| Compound | Space group | Case | Theory | Mean electron effective mass [electron masses] |
|---|---|---|---|---|
| Pb2Ti4O9F2 | C2/m | -2% biaxial strain parallel to (010) | GLLB-SC | 2.04 |